First-principles data

crystal	symmetry	system	method	remark	result
InAl7N8	Cm	Hf on In's site, an ordered alloy, with the pure elements as reservoirs	r2SCAN with HSE06 band edges	not checked against measurements	E_form (EF at midgap) -3.57 eV; ground-state defect charge for EF − EV = Eg/2 1 e
iridium	Fm3̄m	substitutional lithium atom (Li_Ir)	PBEsol + defect scattering theory	spin-orbit coupling would change it	Δρ0/c in the dilute limit 3.99 μΩ cm per at.%
ferroelectric orthorhombic hafnium dioxide	-	complex of magnesium replacing hafnium and an oxygen vacancy (Mg_Hf–V_O), charge-state-specific ground-state geometry	r2SCAN	not checked against measurements	min eig(Pij), elastic dipole tensor, q = -2, EF − E_VBM = 0 (positive for expansion) -5.0 eV; elastic dipole P_mid (intermediate eigenvalue, positive for outward expansion of the crystal), charge -2, EF = VBM -2.2 eV; P1 in the -2 charge state for EF = Ev (elastic dipole principal values ordered P1 ≥ P2 ≥ P3, positive for dilatation of the crystal) 4.1 eV
HF adsorbed on bare zinc-blende ZnS(110)	-	coverage 0.82 per nm², intact	r2SCAN+rVV10	this method missed its lab check	adsorption energy, defined as E(adsorbate/surface) − E(surface) − E(free adsorbate) -0.64 eV
the reaction Al(Me-amd)I2* → AlI2* + Me-amd* on Al/Ir-terminated IrAl(110)	-	Me-amd: N,N'-dimethylacetamidinate	harmonic transition-state theory on RPBE//rev-vdW-DF2	-	log10(k_rev/s⁻¹) at 300 °C, per site at unit coverages 10.3; log10 of the reaction probability per gas-surface collision at 300 °C -6.0
dissociation of aqueous [Zn(OH)₂(H₂O)₃] into [Zn(OH)₃(H₂O)]⁻, H⁺ and H₂O	-	-	PBE0-D3(BJ)/SMD//B3LYP-D4 with 12 explicit outer waters	the same calculation in ωB97M-V/SMD missed its lab check; the method's mean absolute error on like measurements is 2.2 log units	pKa value at 25 °C 7.1
step SiHN(C(CH₃)(NCH(CH₃)₂))(CH(CH₃)₂)(ad) → MeC(NiPr)2(ad) + SiH(ad) at the Ni-terminated (100) face of δ-phase Ni₂Si (axis convention b < a < c)	-	iPr-amd: N,N'-diisopropylacetamidinate	rev-vdW-DF2	-	N-Si bond length in the transition state (breaking bond) 2.71 Å; abs(ν_imag) at the TS, rigid slab 124 cm⁻¹; transition-state net Bader charge of the adsorbate 0.17 e; zero-point energy contribution to the forward activation barrier -0.04 eV
the gas-phase reaction Ga(NHtBu)3 → Ga(NH2)(NHtBu)2 + Me2C=CH2	-	-	transition-state theory on ωB97M-V//PBE0-D3(BJ)	not checked against measurements	log10[k∞(200 °C)/s⁻¹] -17.0; log10[k∞(300 °C)/s⁻¹] -11.8; log10[k∞(400 °C)/s⁻¹] -8.1
CHOH* fragmentation step giving CH* + OH* on an Rh(211) slab	-	-	RPBE//rev-vdW-DF2	not checked against measurements	reaction energy E_rxn, non-interacting separate adsorbates -0.57 eV
reaction Mo(C6H6)2* + O* → Mo(cyclo[CCHCHCHCHCH])(C6H6)* + OH* on Mo(321)	-	-	harmonic transition-state theory on r2SCAN+rVV10//rev-vdW-DF2	the same calculation in rev-vdW-DF2 missed its lab check on barriers	200 °C forward rate constant per site at unit coverages, log10(k/s⁻¹) -5.5; 300 °C forward rate constant per site at unit coverages, log10(k/s⁻¹) -2.4; 400 °C forward rate constant per site at unit coverages, log10(k/s⁻¹) -0.3; log10(k_rev/s⁻¹) at 300 °C, per site at unit coverages -6.7
monoclinic (P21/c) ZrO2 with Sc on 12.5% of the cation sites and F on 6.25% of the anion sites	-	stress-free, one quasi-random Zr28Sc4O60F4 cell	r2SCAN+rVV10	not checked against measurements	relative energy (polar Pca2_1 phase = 0) -31.8 meV per formula unit
amorphous In-Ga-Zn oxide (In:Ga:Zn = 5:1:3)	-	In atom (bonded to 6 O; 3.71 Å from the defect) at an O vacancy holding one H (charge +1; as H on metal; the missing O was bonded to 3 In and 1 Zn; nearest metals In at 2.0 Å, In at 2.2 Å, Zn at 2.2 Å, In at 2.7 Å and In at 3.5 Å)	HSE06 on r2SCAN geometries	such values missed their lab check, which had only other elements; a learned potential made the glass	¹¹⁵In quadrupolar coupling constant C_Q 158 MHz